crystal & symmetry & system & theory & remark & result \\
\hline
Ag7 Ca2 & #63 & at the r2SCAN equilibrium geometry, lattice constants ordered b < a < c & r²SCAN & - & areal ballistic conductance for transport normal to the (001) plane 0.468 ×10¹⁵ S/m²; areal ballistic conductance for transport normal to the (100) plane 0.442 ×10¹⁵ S/m²; areal ballistic conductance for transport normal to the (010) plane 0.422 ×10¹⁵ S/m²; areal ballistic conductance for transport normal to the (110) plane 0.427 ×10¹⁵ S/m²; areal ballistic conductance for transport normal to the (101) plane 0.457 ×10¹⁵ S/m²; areal ballistic conductance for transport normal to the (011) plane 0.436 ×10¹⁵ S/m² \\
CrB-type CaSi & - & r2SCAN-optimized geometry with lattice parameters c < a < b & GGA-PBEsol & - & areal ballistic conductance for transport normal to the (111) plane 0.322 ×10¹⁵ S/m² \\
NiSbS & P213 & r2SCAN structure & GGA-PBEsol & - & areal ballistic conductance for transport normal to the (001) plane 0.297 ×10¹⁵ S/m²; areal ballistic conductance for transport normal to the (110) plane 0.278 ×10¹⁵ S/m²; areal ballistic conductance for transport normal to the (111) plane 0.279 ×10¹⁵ S/m² \\
Hf2 Rh1 & #227 & cell and coordinates from the r²SCAN meta-GGA & LAK & - & areal ballistic conductance for transport normal to the (001) plane 0.316 ×10¹⁵ S/m²; areal ballistic conductance for transport normal to the (110) plane 0.339 ×10¹⁵ S/m²; areal ballistic conductance for transport normal to the (111) plane 0.346 ×10¹⁵ S/m² \\
B2 PdBe & Pm-3m & r2SCAN structure & GGA-PBEsol & the lattice has imaginary phonons at 295 K in one or more functionals & areal ballistic conductance for transport normal to the (001) plane 0.924 ×10¹⁵ S/m²; areal ballistic conductance for transport normal to the (110) plane 0.915 ×10¹⁵ S/m²; areal ballistic conductance for transport normal to the (111) plane 0.949 ×10¹⁵ S/m² \\
Al1 Ca1 Pt1 & #62 & at the r2SCAN equilibrium geometry, lattice constants ordered b < a < c & r²SCAN + spin-orbit coupling & - & areal ballistic conductance for transport normal to the (001) plane 0.218 ×10¹⁵ S/m²; areal ballistic conductance for transport normal to the (100) plane 0.326 ×10¹⁵ S/m²; areal ballistic conductance for transport normal to the (010) plane 0.569 ×10¹⁵ S/m²; areal ballistic conductance for transport normal to the (110) plane 0.521 ×10¹⁵ S/m²; areal ballistic conductance for transport normal to the (101) plane 0.292 ×10¹⁵ S/m²; areal ballistic conductance for transport normal to the (011) plane 0.509 ×10¹⁵ S/m² \\
Ba1 Li2 Si1 & #59 & after r2SCAN structural relaxation, unit cell with a < c < b & HSE06 & its Fermi surface is small, so slight doping could change this greatly & areal ballistic conductance for transport normal to the (001) plane 0.0155 ×10¹⁵ S/m²; areal ballistic conductance for transport normal to the (100) plane 0.0254 ×10¹⁵ S/m²; areal ballistic conductance for transport normal to the (010) plane 0.0140 ×10¹⁵ S/m²; areal ballistic conductance for transport normal to the (110) plane 0.0228 ×10¹⁵ S/m²; areal ballistic conductance for transport normal to the (101) plane 0.0236 ×10¹⁵ S/m²; areal ballistic conductance for transport normal to the (011) plane 0.0175 ×10¹⁵ S/m² \\
Cu2HgSnTe4 & I-42m & r2SCAN structure & GGA-PBEsol & without dispersion, so weakly bound layers or chains may lie too far apart; its Fermi surface is small, so slight doping could change this greatly; it has a gap, or nearly one, in some functional, so may be no metal & areal ballistic conductance for transport normal to the (001) plane 0.0253 ×10¹⁵ S/m²; areal ballistic conductance for transport normal to the (100) plane 0.0269 ×10¹⁵ S/m²; areal ballistic conductance for transport normal to the (110) plane 0.0277 ×10¹⁵ S/m²; areal ballistic conductance for transport normal to the (101) plane 0.0273 ×10¹⁵ S/m²; areal ballistic conductance for transport normal to the (111) plane 0.0277 ×10¹⁵ S/m² \\
Ru2B3 & P63/mmc & - & RPBE & not checked against measurements & areal ballistic conductance for transport normal to the (0001) plane 0.345 ×10¹⁵ S/m²; areal ballistic conductance for transport normal to the (10-10) plane 0.497 ×10¹⁵ S/m²; areal ballistic conductance for transport normal to the (11-20) plane 0.529 ×10¹⁵ S/m²; areal ballistic conductance for transport normal to the (10-11) plane 0.509 ×10¹⁵ S/m²; ⟨G/A⟩ in the ballistic limit, averaged over all plane normals 0.500 ×10¹⁵ S/m² \\
Al1 Ge1 Sc1 & #63 & after r2SCAN structural relaxation, unit cell with a < c < b & HSE06 & - & areal ballistic conductance for transport normal to the (111) plane 0.422 ×10¹⁵ S/m² \\
CaMo6S8 & R-3 & r2SCAN structure & r²SCAN + spin-orbit coupling & - & areal ballistic conductance for transport normal to the (0001) plane 0.228 ×10¹⁵ S/m²; areal ballistic conductance for transport normal to the (10-10) plane 0.188 ×10¹⁵ S/m²; areal ballistic conductance for transport normal to the (11-20) plane 0.185 ×10¹⁵ S/m²; areal ballistic conductance for transport normal to the (10-11) plane 0.204 ×10¹⁵ S/m² \\
Cd2 Rb5 Tl11 & #38 & after r2SCAN structural relaxation, unit cell with a < c < b & LAK & - & areal ballistic conductance for transport normal to the (001) plane 0.0326 ×10¹⁵ S/m²; areal ballistic conductance for transport normal to the (100) plane 0.221 ×10¹⁵ S/m²; areal ballistic conductance for transport normal to the (010) plane 0.0442 ×10¹⁵ S/m²; areal ballistic conductance for transport normal to the (110) plane 0.212 ×10¹⁵ S/m²; areal ballistic conductance for transport normal to the (101) plane 0.204 ×10¹⁵ S/m²; areal ballistic conductance for transport normal to the (011) plane 0.0366 ×10¹⁵ S/m² \\
B2 Lu1 Os1 & #62 & at the r2SCAN equilibrium geometry, lattice constants ordered b < a < c & r²SCAN + spin-orbit coupling & - & areal ballistic conductance for transport normal to the (001) plane 0.164 ×10¹⁵ S/m²; areal ballistic conductance for transport normal to the (100) plane 0.164 ×10¹⁵ S/m²; areal ballistic conductance for transport normal to the (010) plane 0.165 ×10¹⁵ S/m²; areal ballistic conductance for transport normal to the (110) plane 0.173 ×10¹⁵ S/m²; areal ballistic conductance for transport normal to the (101) plane 0.165 ×10¹⁵ S/m²; areal ballistic conductance for transport normal to the (011) plane 0.166 ×10¹⁵ S/m² \\
CrB-type MoB & - & r2SCAN-optimized geometry with lattice parameters c < a < b & LAK & - & areal ballistic conductance for transport normal to the (001) plane 1.23 ×10¹⁵ S/m²; areal ballistic conductance for transport normal to the (100) plane 0.893 ×10¹⁵ S/m²; areal ballistic conductance for transport normal to the (010) plane 0.959 ×10¹⁵ S/m²; areal ballistic conductance for transport normal to the (110) plane 0.912 ×10¹⁵ S/m²; areal ballistic conductance for transport normal to the (101) plane 1.05 ×10¹⁵ S/m²; areal ballistic conductance for transport normal to the (011) plane 1.19 ×10¹⁵ S/m² \\
Ca2 Ge1 Pd2 & #43 & r2SCAN-optimized geometry with lattice parameters c < a < b & LAK & - & areal ballistic conductance for transport normal to the (001) plane 0.0634 ×10¹⁵ S/m²; areal ballistic conductance for transport normal to the (100) plane 0.112 ×10¹⁵ S/m²; areal ballistic conductance for transport normal to the (010) plane 0.124 ×10¹⁵ S/m²; areal ballistic conductance for transport normal to the (110) plane 0.120 ×10¹⁵ S/m²; areal ballistic conductance for transport normal to the (101) plane 0.0785 ×10¹⁵ S/m²; areal ballistic conductance for transport normal to the (011) plane 0.0742 ×10¹⁵ S/m² \\
B2 V3 & #127 & - & RPBE & not checked against measurements & areal ballistic conductance for transport normal to the (001) plane 0.695 ×10¹⁵ S/m²; areal ballistic conductance for transport normal to the (100) plane 0.498 ×10¹⁵ S/m²; areal ballistic conductance for transport normal to the (110) plane 0.485 ×10¹⁵ S/m²; areal ballistic conductance for transport normal to the (101) plane 0.635 ×10¹⁵ S/m²; areal ballistic conductance for transport normal to the (111) plane 0.598 ×10¹⁵ S/m²; ⟨G/A⟩ in the ballistic limit, averaged over all plane normals 0.547 ×10¹⁵ S/m² \\
Hg1 Mg2 & #62 & at the r2SCAN equilibrium geometry, lattice constants ordered b < a < c & r²SCAN & - & areal ballistic conductance for transport normal to the (111) plane 0.598 ×10¹⁵ S/m² \\
Pt3Bi2Se2 & I213 & r2SCAN structure & LAK & - & areal ballistic conductance for transport normal to the (001) plane 0.232 ×10¹⁵ S/m²; areal ballistic conductance for transport normal to the (110) plane 0.227 ×10¹⁵ S/m²; areal ballistic conductance for transport normal to the (111) plane 0.229 ×10¹⁵ S/m² \\
B6 La3 Ru8 & #69 & r2SCAN-optimized geometry with lattice parameters a < b < c & LAK & - & areal ballistic conductance for transport normal to the (111) plane 0.533 ×10¹⁵ S/m² \\
In1 La1 Pt4 & #216 & cell and coordinates from the r²SCAN meta-GGA & HSE06 & - & areal ballistic conductance for transport normal to the (001) plane 0.359 ×10¹⁵ S/m²; areal ballistic conductance for transport normal to the (110) plane 0.371 ×10¹⁵ S/m²; areal ballistic conductance for transport normal to the (111) plane 0.366 ×10¹⁵ S/m² \\
N1 Re3 & #187 & - & HSE06 & not checked against measurements & areal ballistic conductance for transport normal to the (0001) plane 0.977 ×10¹⁵ S/m²; areal ballistic conductance for transport normal to the (10-10) plane 0.707 ×10¹⁵ S/m²; areal ballistic conductance for transport normal to the (11-20) plane 0.717 ×10¹⁵ S/m²; areal ballistic conductance for transport normal to the (10-11) plane 0.794 ×10¹⁵ S/m²; ⟨G/A⟩ in the ballistic limit, averaged over all plane normals 0.860 ×10¹⁵ S/m² \\
half-Heusler MgAuSn & #216 & - & r²SCAN + spin-orbit coupling & not checked against measurements & areal ballistic conductance for transport normal to the (001) plane 0.583 ×10¹⁵ S/m²; areal ballistic conductance for transport normal to the (110) plane 0.585 ×10¹⁵ S/m²; areal ballistic conductance for transport normal to the (111) plane 0.612 ×10¹⁵ S/m²; ⟨G/A⟩ in the ballistic limit, averaged over all plane normals 0.594 ×10¹⁵ S/m² \\
Bi1 Pd1 & #36 & at the r2SCAN equilibrium geometry, lattice constants ordered b < a < c & GGA-PBEsol & - & areal ballistic conductance for transport normal to the (001) plane 0.483 ×10¹⁵ S/m²; areal ballistic conductance for transport normal to the (100) plane 0.496 ×10¹⁵ S/m²; areal ballistic conductance for transport normal to the (010) plane 0.493 ×10¹⁵ S/m²; areal ballistic conductance for transport normal to the (110) plane 0.527 ×10¹⁵ S/m²; areal ballistic conductance for transport normal to the (101) plane 0.493 ×10¹⁵ S/m²; areal ballistic conductance for transport normal to the (011) plane 0.506 ×10¹⁵ S/m² \\
B2 Hf3 Ir5 & #127 & cell and coordinates from the r²SCAN meta-GGA & r²SCAN + spin-orbit coupling & - & areal ballistic conductance for transport normal to the (001) plane 0.913 ×10¹⁵ S/m²; areal ballistic conductance for transport normal to the (100) plane 0.0724 ×10¹⁵ S/m²; areal ballistic conductance for transport normal to the (110) plane 0.0701 ×10¹⁵ S/m²; areal ballistic conductance for transport normal to the (101) plane 0.858 ×10¹⁵ S/m²; areal ballistic conductance for transport normal to the (111) plane 0.812 ×10¹⁵ S/m² \\
C1 Ge3 Y5 & #193 & cell and coordinates from the r²SCAN meta-GGA & LAK & - & areal ballistic conductance for transport normal to the (0001) plane 0.383 ×10¹⁵ S/m²; areal ballistic conductance for transport normal to the (10-10) plane 0.134 ×10¹⁵ S/m²; areal ballistic conductance for transport normal to the (11-20) plane 0.134 ×10¹⁵ S/m²; areal ballistic conductance for transport normal to the (10-11) plane 0.306 ×10¹⁵ S/m² \\
Pt1 Sb1 Sr1 & #187 & cell and coordinates from the r²SCAN meta-GGA & LAK & without dispersion, so weakly bound layers or chains may lie too far apart & areal ballistic conductance for transport normal to the (0001) plane 0.262 ×10¹⁵ S/m²; areal ballistic conductance for transport normal to the (10-10) plane 0.495 ×10¹⁵ S/m²; areal ballistic conductance for transport normal to the (11-20) plane 0.517 ×10¹⁵ S/m²; areal ballistic conductance for transport normal to the (10-11) plane 0.448 ×10¹⁵ S/m² \\
SrIn2 & P63/mmc & r2SCAN structure & HSE06 & - & areal ballistic conductance for transport normal to the (0001) plane 0.0431 ×10¹⁵ S/m²; areal ballistic conductance for transport normal to the (10-10) plane 0.0756 ×10¹⁵ S/m²; areal ballistic conductance for transport normal to the (11-20) plane 0.0764 ×10¹⁵ S/m²; areal ballistic conductance for transport normal to the (10-11) plane 0.0703 ×10¹⁵ S/m² \\
MnP-type PdGe & - & at the r2SCAN equilibrium geometry, lattice constants ordered b < a < c & LAK & - & areal ballistic conductance for transport normal to the (111) plane 0.520 ×10¹⁵ S/m² \\
TaReSi & Ima2 & r2SCAN structure, axes c < a < b & LAK & - & areal ballistic conductance for transport normal to the (111) plane 0.145 ×10¹⁵ S/m² \\
Ir2 Si1 & #62 & at the r2SCAN equilibrium geometry, lattice constants ordered b < a < c & HSE06 & - & areal ballistic conductance for transport normal to the (111) plane 0.421 ×10¹⁵ S/m² \\
In4 Rh2 Sc5 & #55 & r2SCAN-optimized geometry with lattice parameters c < a < b & r²SCAN & - & areal ballistic conductance for transport normal to the (001) plane 0.413 ×10¹⁵ S/m²; areal ballistic conductance for transport normal to the (100) plane 0.245 ×10¹⁵ S/m²; areal ballistic conductance for transport normal to the (010) plane 0.241 ×10¹⁵ S/m²; areal ballistic conductance for transport normal to the (110) plane 0.246 ×10¹⁵ S/m²; areal ballistic conductance for transport normal to the (101) plane 0.413 ×10¹⁵ S/m²; areal ballistic conductance for transport normal to the (011) plane 0.414 ×10¹⁵ S/m² \\
Al3 Os2 & #139 & cell and coordinates from the r²SCAN meta-GGA & HSE06 & - & areal ballistic conductance for transport normal to the (001) plane 0.223 ×10¹⁵ S/m²; areal ballistic conductance for transport normal to the (100) plane 0.483 ×10¹⁵ S/m²; areal ballistic conductance for transport normal to the (110) plane 0.504 ×10¹⁵ S/m²; areal ballistic conductance for transport normal to the (101) plane 0.475 ×10¹⁵ S/m²; areal ballistic conductance for transport normal to the (111) plane 0.500 ×10¹⁵ S/m² \\